According to DFT-PBE, Ga5AlN6 (P3m1, no. 156) (-3.6% isotropic strain within the (10-10) plane) has a volume of 11.0 Å³/atom.